the reaction HCOOH* → CHOH* + O* on Ru(10-15) precovered with 1.8 (EtCp) per nm², 1.69 nm² cell | r2SCAN+rVV10//rev-vdW-DF2 (remark: the same calculation in rev-vdW-DF2 missed its lab check on clean surfaces' barriers; any barrier to entering the layer is left out) | E_TS − E(gas-phase reactant) -0.62 eV
non-crystalline In-Zn oxide of metal composition In:Zn = 1:5, O atom (bonded to 4 Zn; 2.67 Å from the defect) at an O vacancy holding two H (charge +2; as one H on metal and a hydroxyl; the missing O was bonded to 4 Zn; nearest metals Zn at 1.9 Å, Zn at 2.0 Å, Zn at 2.2 Å, Zn at 2.4 Å and Zn at 2.7 Å) | HSE06 on r2SCAN geometries (remark: such values missed their lab check; a learned potential made the glass) | nuclear quadrupole coupling constant C_Q of ¹⁷O -3.22 MHz
reaction Rh(EtCp)(cod)* + O* → Rh(cyclo[CH2CH2CHCHCH2CHCHCH])(EtCp)* + OH* on Rh(100), cod: 1,5-cyclooctadiene | harmonic transition-state theory on optB88-vdW//rev-vdW-DF2 (remark: the same calculation in rev-vdW-DF2 missed its lab check on barriers; an adsorbed state has a lower form, perhaps behind a barrier; a lower path, on which other bonds change too, may exist) | base-10 logarithm of the per-site forward rate constant in s⁻¹ at 200 °C and unit coverages -1.2 | base-10 logarithm of the per-site forward rate constant in s⁻¹ at 300 °C and unit coverages 1.3 | base-10 logarithm of the per-site forward rate constant in s⁻¹ at 400 °C and unit coverages 3.0
V_O defect in the vicinity of the interface between a-Al2O3 and the (11-20) surface of ZnO, 5.5 Å into the ZnO from interface 1, total charge 0, reaction: the O vacancy + H2 → 2 H on its cations | r2SCAN + harmonic transition-state theory (remark: one path at one site in one model; only H's modes are counted; no tunnelling; not checked against measurements) | k_H/k_D for the forward reaction at 125 °C 3.9 | k_H/k_D for the forward reaction at 400 °C 2.5 | reverse-rate isotope ratio, H over D, at T = 125 °C 2.2 | reverse-rate isotope ratio, H over D, at T = 400 °C 1.7
SiBr2 adsorbed on Mo/Si-terminated tetragonal MoSi2(110) | r2SCAN+rVV10//rev-vdW-DF2 (remark: the same calculation in rev-vdW-DF2 missed its lab check; some starts fell apart, so it may be short-lived) | adsorption energy ΔE_ads (exothermic negative) -3.21 eV | ΔE_form with HBr, SiH4 and H2 gases as the energy reference -3.15 eV
one F atom on free-standing monolayer 1H-MoS2 with one S vacancy in the upper face | r2SCAN+rVV10 (remark: r2SCAN+rVV10 missed the one such barrier measured; bonds of the sheet break open) | energy of the penetration transition state with respect to the isolated atom 1.50 eV | energy at the through-sheet transition state with respect to half a F2 molecule 2.35 eV | energy at the transition state for passing through, with respect to adsorption on the pristine sheet 2.89 eV
tantalum nitride (TaN) (P-6m2, #187), vacancy-assisted Rh migration, Ta-site substitutional–vacancy pair, vacancy also on the Ta site | RPBE on r2SCAN geometries (remark: the same calculation in r2SCAN missed its lab check) | Q at fixed vacancy concentration 2.55 eV
rutile titanium dioxide (P4_2/mnm, #136), point defect Mn_Ti, charge +1, spin 2, about C1 symmetry, nucleus: O with 3 Ti at 1.94 to 1.99 Å, 4.13 Å from the atom with the most spin, mean of 4 alike | r2SCAN on HSE06 geometries (remark: a lower, rearranged state exists) | eQV_zz/h at the ¹⁷O nucleus 1.33 MHz | atomic spin population (Voronoi partitioning) 0.029 electrons
ordered Ga0.5Al0.5Sb (P-4m2, #115), point defect Rh_Ga, alloy with an ordered atomic arrangement | r2SCAN+rVV10 (remark: this charge state isn't settled) | r_min(Rh–Sb), charge state q = 0 2.54 Å | off-centre displacement of the Rh atom at charge 0 0.23 Å | r_min(Rh–Sb), charge state q = -1 2.55 Å | off-centre displacement of the Rh atom at charge -1 0.17 Å
AlCl3* → AlCl2* + Cl* on Al/Ni-terminated NiAl(110) with 3.2 preadsorbed PF3 per nm², surface cell area 0.94 nm² | rev-vdW-DF2 (remark: this method missed its lab check on clean surfaces' barriers) | energy barrier for the surface reaction from the adsorbed initial state 0.29 eV | E_TS − E(gas-phase reactant) -1.04 eV | E_TS(covered) − E_TS(clean), both relative to the gas phase 0.30 eV
4H-silicon carbide, B_C-P_C associate, 4H polytype, charge 0, on the C site with 4 Si at 1.89 Å and the C site with 4 Si at 1.88 to 1.90 Å, atom: Si with 2 C at 1.86 to 1.87 Å, 1 B at 1.89 Å and 1 P at 2.15 Å, 1.9 Å from the defect | PBEsol ΔSCF on r2SCAN geometries (remark: such values missed their lab check; the frozen core may make Si's shifts 10 to 20% too large) | Si 2p XPS chemical shift vs. the equivalent site in the defect-free crystal -0.73 eV | Si 2p binding energy minus its site-averaged value in the defect-free lattice -0.75 eV
monoclinic HfO2 (P21/c), Sn on Hf's site next to Y on Hf's site, charge +1, spin 1, about C1 symmetry, nucleus: O with 3 Hf at 2.15 to 2.20 Å and 1 O at 2.25 Å, 4.55 Å from the atom with the most spin | r2SCAN on HSE06 geometries | eQV_zz/h at the ¹⁷O nucleus -8.68 MHz | atomic spin population (Voronoi partitioning) 0.548 electrons
acetic acid adsorbed on bare diamond(100), with symmetric dimers (2×1), molecular adsorbate, areal density 0.99 nm⁻² | r2SCAN+rVV10 (remark: a lower magnetic state wasn't used; at best metastable, as a reacted form is lower in r2SCAN+rVV10) | nearest adsorbate C–surface C bond distance 1.58 Å | shortest O(adsorbate)-C(surface) bond length 1.43 Å | largest change in C-O bond length on adsorption 0.287 Å | largest C-C bond length change upon adsorption 0.012 Å | largest change in O-H bond length on adsorption 0.003 Å
amorphous SiO2 with one OH group per six Si atoms (Si36O75H6 model), one Cl2 molecule, at one cell's bottleneck, in a ring of 10 Si and 10 O atoms, centred 1.65 Å from the nearest atom of the undisturbed glass, closest contact Cl to H 2.58 Å | transition-state theory on r2SCAN+rVV10 (remark: not checked against measurements; the glass is a bond-switching model; may hold only below about 10^3 Pa; uncertain by an order of magnitude or more; a real film may be far more permeable) | log10 P at 25 °C for that cell (dilute-gas permeability P in mol/(m·s·Pa)) -36.4
adsorbate-free hexagonal La2O3(0001), C atom (bonded to H and 2 C, and to La of the surface) of intact adsorbed acetylacetone (enol), 0.83 nm⁻² coverage | PBEsol ΔSCF on r2SCAN+rVV10 geometries (remark: not checked against measurements; at best metastable, as a reacted form is lower; a little less sure, as it converged slowly) | chemical shift ΔE_b of the C 1s photoelectron line, taking C attached to H and 2 other C in gaseous acetylacetone as zero -1.88 eV
AlN(0001), with OH on three in four of the top Al atoms and H2O on the rest, after adsorbing 6.0 HF per nm², 1.00 nm² cell | HSE06//r2SCAN+rVV10 (remark: a rebuilt layer, which a real surface needn't reach; the polar slab has an unscreened field; the starting surface has a lower form) | shift of the vacuum level from the unmodified surface, relative to the potential deep in the slab 1.31 eV
gas-phase ligand exchange Rh(MeCp)(chd) + Al(CH3)3 → Rh(CH3)(chd) + Al(MeCp)(CH3)2, chd: 1,3-cyclohexadiene | ωB97X-D3(BJ) | newly formed Rh–C bond distance in product 1 2.03 Å | Mayer bond order of the new Rh-C bond in the first product 0.94 | partial atomic charge (Hirshfeld) on Rh in product 1 0.31 e | d(Al–C) of the new bond in the second product 2.25 Å | Mayer bond index for the Al-C bond formed in the second product 1.84 | Hirshfeld charge of the aluminum atom in the second product 0.49 e
added Co atom in a-Ge2As3Se5, averaged over the lowest-energy site in each cell | r2SCAN+rVV10 on r2SCAN geometries (remark: not checked against measurements; a learned potential made the glass; the guest binds to a flaw of the glass in some cells) | (2+/+) CTL above the VBM 0.00 eV | (+/0) CTL above the VBM 0.66 eV | (0/−) CTL above the VBM 0.76 eV
amorphous In-Ga-Zn oxide (In:Ga:Zn = 3:2:1), O atom (bonded to 3 In at 2.08 to 2.27 Å), defect-free, quenched sample 7 | r2SCAN with semicore states (remark: such values missed their lab check; a learned potential made the glass) | nuclear quadrupole coupling constant C_Q of ¹⁷O 4.12 MHz
gaseous AsH2(hmds), name: (bis(trimethylsilyl)amino)arsine | binary-encounter-Bethe (BEB) theory on Hartree-Fock orbitals with an ωB97M-V threshold (remark: this method missed its lab check) | σ_max (total electron-impact ionization) 29.8 Å²
non-crystalline In-Zn oxide of metal composition In:Zn = 1:3, O atom (bonded to 4 Zn; 3.65 Å from the defect) at an O vacancy holding one H (charge +1; as H on metal; the missing O was bonded to 1 In and 3 Zn; nearest metals In at 1.8 Å, Zn at 2.1 Å, Zn at 2.2 Å, Zn at 2.2 Å and In at 3.3 Å) | r²SCAN (remark: such values missed their lab check; a learned potential made the glass) | nuclear quadrupole coupling constant C_Q of ¹⁷O 1.57 MHz | EFG asymmetry parameter η 0.48
a regular Si-Si bond with added H near the interface of SiO2 on Si0.75Ge0.25(001) strained to Si, 1.6 Å into the Si0.75Ge0.25 from interface 1 | HSE (remark: one site in one model) | net spin moment, q = +1 0.00 Bohr magnetons | shortest bond distance from the H atom, to a neighbouring Si, charge state +1 1.589 Å | atomic charge of H in the intrinsic atomic orbital basis, charge state +1 -0.18 e
amorphous multicomponent oxide with In, Ga and Zn cations in a mole ratio of 1:2:1, O atom (neighbours Ga at 1.88 Å (which has 4 O), Ga at 1.99 Å (4 O), Zn at 2.11 Å (4 O), Ga at 2.12 Å (4 O); 3.59 Å from the defect) at interstitial H (charge -1; as H on metal; nearest metals Ga at 1.6 Å, In at 2.1 Å, Zn at 2.9 Å, Zn at 3.4 Å and Zn at 3.4 Å) | LAK ΔSCF on r2SCAN geometries (remark: not checked against measurements; a learned potential made the glass; usually not the lowest form at this charge; includes a lasting rearrangement of the glass; without the cell's charged background, about 0.2 eV higher per unit of positive charge) | O 1s core-level shift (CLS) from the mean O binding energy in the pristine film 0.70 eV
a free-standing (100) film of 6 cation layers cut from polar orthorhombic (Pca21) ZrO2, polar axis c, 1×2 cell, bare, doped with 1 Be for Zr and 1 O vacancy per 51 Å² cell, dopants in the outermost cation layer | r2SCAN+rVV10 (remark: not checked against measurements; the k-mesh can miss a band edge) | depth of the valence band maximum below the vacuum level of the face near the dopants 7.44 eV | ionization potential on the side away from the dopants 7.36 eV | electron affinity χ on the dopant side 3.64 eV | E_vac − E_CBM at the far surface 3.56 eV | calculated electronic band gap (counting any surface states) 3.8 eV